Calculated properties

Within Stillinger-Weber (force field), Zn2Hg2SSe3 (P3m1) is found to have a wavenumber of the lowest-lying optical phonon at the Brillouin zone centre (negative if imaginary) of 35.83 cm^-1.

Sr2Pd4Si3 (I-4m2, #119) was studied in PET-OMat-S (machine-learned potential), where its wavenumber of the lowest-lying optical phonon at the Brillouin zone centre (negative if imaginary) equals 58.67 cm^-1.

C29H23OP (Cc, #9) (1 GPa) was studied in HSE06+D3(BJ), where its wavenumber of the lowest-lying optical phonon at the Brillouin zone centre (negative if imaginary) equals 33.83 cm^-1.

Co3Pd2Pt3 (P3m1, #156) was studied in EAM (force field), where its wavenumber of the lowest-lying optical phonon at the Brillouin zone centre (negative if imaginary) equals 31.19 cm^-1.

Within r2SCAN, Li2CdIn (F-43m, #216) is found to have a wavenumber of the lowest-lying optical phonon at the Brillouin zone centre (negative if imaginary) of 121.2 cm^-1.

ScInGaAlS6 (R3, #146) was studied in r2SCAN, where its wavenumber of the lowest-lying optical phonon at the Brillouin zone centre (negative if imaginary) equals 76.17 cm^-1.

Within PBEsol, Zr2N2O (I4/mmm, #139) is found to have a wavenumber of the lowest-lying optical phonon at the Brillouin zone centre (negative if imaginary) of 161.4 cm^-1, a ⟨ε∞⟩ of 5.951 and an isotropically averaged refractive index n(λ → ∞) of 2.439.

LaIr2Zn2 (I4/mmm, #139) was studied in HSE06, where its wavenumber of the lowest-lying optical phonon at the Brillouin zone centre (negative if imaginary) equals 50.14 cm^-1.

Within SevenNet-l3i5 (machine-learned potential), ordered Nb2.5Ta0.5W2 (P4/mmm, #123) is found to have a wavenumber of the lowest-lying optical phonon at the Brillouin zone centre (negative if imaginary) of 37.16 cm^-1.

Within PBEsol, NbWMn2 (Fm-3m, #225) is found to have a wavenumber of the lowest-lying optical phonon at the Brillouin zone centre (negative if imaginary) of 167.9 cm^-1.

Within PBEsol, Au8Ag3 (C2/m, #12) is found to have a wavenumber of the lowest-lying optical phonon at the Brillouin zone centre (negative if imaginary) of 41.59 cm^-1.

Fe4Pd4Pt5 (I4/m, #87) was studied in EAM (force field), where its wavenumber of the lowest-lying optical phonon at the Brillouin zone centre (negative if imaginary) equals 58.43 cm^-1.

Within EAM (force field), Fe2Pt6CuAg (Cm, #8) is found to have a wavenumber of the lowest-lying optical phonon at the Brillouin zone centre (negative if imaginary) of 45.16 cm^-1.

Ru3RhNiAl5 (P4mm, #99) was studied in SevenNet-l3i5 (machine-learned potential), where its wavenumber of the lowest-lying optical phonon at the Brillouin zone centre (negative if imaginary) equals 48.98 cm^-1.

C4H4I2CdN2 (C2/c, #15) was studied in rVV10, where its wavenumber of the lowest-lying optical phonon at the Brillouin zone centre (negative if imaginary) equals 23.40 cm^-1.

Ni2AuCuSn4 (P-3m1, #164) was studied in MACE-MPA-0 (machine-learned potential), where its wavenumber of the lowest-lying optical phonon at the Brillouin zone centre (negative if imaginary) equals 57.96 cm^-1.